Ta2VN3 (P-6); GGA-PBEsol; average DOS within approximately ±0.2 eV of the Fermi level: 0.223 states/eV per atom
rhenium molybdenum telluride Re2MoTe6 (C2/m); r2SCAN+rVV10; average DOS within approximately ±0.2 eV of the Fermi level: 0.608 states/eV per atom
Al5P2Bi3 (Imm2); GGA-PBEsol; average DOS within approximately ±0.2 eV of the Fermi level: 0.036 states/eV per atom
Mg4RhPd2Ag intermetallic (R-3m), under biaxial strain of +3% in the (0001) plane, other dimensions fixed; r²SCAN; average DOS within approximately ±0.2 eV of the Fermi level: 0.416 states/eV per atom; strain energy per atom: 19.89 meV/atom; average in-plane normal stress (+ tensile, − compressive): 6.288 GPa
Ba3TaS6 (C2/m); TM; average DOS within approximately ±0.2 eV of the Fermi level: 1.173 states/eV per atom
YGa intermetallic (Cmcm), [100] axis strained uniaxially by +2%; BEEF-vdW; average DOS within approximately ±0.2 eV of the Fermi level: 0.829 states/eV per atom; average Fermi velocity: 2.962 10⁵ m/s
iron monoboride (FeB) (P-6m2); mTASK; average DOS within approximately ±0.2 eV of the Fermi level: 0.378 states/eV per atom; average Fermi velocity: 4.183 10⁵ m/s
BaLaFeNbO6 (Cm); r²SCAN; average DOS within approximately ±0.2 eV of the Fermi level: 0.320 states/eV per atom; spin polarization ratio near the Fermi energy: -100 %; largest on-site spin moment: 3.737 Bohr magnetons
TiPt3Li2 intermetallic (Cmmm), at the lattice parameters of TiPt3Au2; HSE; average DOS within approximately ±0.2 eV of the Fermi level: 0.341 states/eV per atom
molybdenum chromium aluminum carbide MoCr3Al2C2 (P3m1); BLYP; average DOS within approximately ±0.2 eV of the Fermi level: 0.767 states/eV per atom
rubidium silver fluoride Rb2AgF5 (P4/mmm), [100] axis strained uniaxially by -1.5%; r²SCAN; average DOS within approximately ±0.2 eV of the Fermi level: 0.632 states/eV per atom; strain energy per atom: 0.773 meV/atom; stress along the uniaxial loading direction (positive for tension): -0.499 GPa
L12-ordered Cu3Ag; DFT-LDA; average DOS within approximately ±0.2 eV of the Fermi level: 0.339 states/eV per atom; average Fermi velocity: 8.788 10⁵ m/s
hafnium tantalum phosphide Hf3TaP4 (P3m1), at the lattice parameters of Hf3ZrP4; r²SCAN; average DOS within approximately ±0.2 eV of the Fermi level: 0.334 states/eV per atom
L11 PtCu (R-3m), -1.5% [11-20] uniaxial strain, lateral dimensions fixed; DFT-LDA; average DOS within approximately ±0.2 eV of the Fermi level: 0.399 states/eV per atom; average Fermi velocity: 7.802 10⁵ m/s; strain energy per atom: 4.287 meV/atom; stress along the uniaxial loading direction (positive for tension): -6.820 GPa
NiRuCu6 (P4/mmm); r²SCAN; average DOS within approximately ±0.2 eV of the Fermi level: 0.844 states/eV per atom
YZnSn intermetallic (P63/mmc), biaxially strained by -0.5% in the (0001) plane; r2SCAN+D3(BJ); average DOS within approximately ±0.2 eV of the Fermi level: 0.420 states/eV per atom; average in-plane normal stress (+ tensile, − compressive): -0.656 GPa
Sc3Ir4Zn intermetallic (R-3m); WC; average DOS within approximately ±0.2 eV of the Fermi level: 0.366 states/eV per atom
titanium molybdenum rhenium selenide TiMoReSe6 (Cm); rev-vdW-DF2; average DOS within approximately ±0.2 eV of the Fermi level: 0.274 states/eV per atom
W3Ir (Pm-3n); LAK; average DOS within approximately ±0.2 eV of the Fermi level: 0.858 states/eV per atom
Nb2Mn (I4/mmm); r2SCAN+SOC; average DOS within approximately ±0.2 eV of the Fermi level: 0.479 states/eV per atom
ScTaNb intermetallic (P3m1); WC; average DOS within approximately ±0.2 eV of the Fermi level: 1.209 states/eV per atom; average Fermi velocity: 2.954 10⁵ m/s
titanium platinum selenide TiPtSe4 (P2/m); SOGGA; average DOS within approximately ±0.2 eV of the Fermi level: 0.308 states/eV per atom
LaIr2Zn2 intermetallic (I4/mmm), under +3.6% shear between [100] and [001]; GGA-PBEsol; average DOS within approximately ±0.2 eV of the Fermi level: 0.459 states/eV per atom; strain energy per atom: 1.134 meV/atom; shearing stress (τ): 0.616 GPa
CoNiCu intermetallic (P3m1), P = 8 GPa; GGA-PBEsol; average DOS within approximately ±0.2 eV of the Fermi level: 1.013 states/eV per atom; average Fermi velocity: 3.096 10⁵ m/s; spin polarization ratio near the Fermi energy: -65.84 %; largest on-site spin moment: 1.522 Bohr magnetons; E_MAE (easy axis > 0): 0.033 meV/atom; MAE per unit volume (positive for easy-axis anisotropy): 0.507 MJ/m³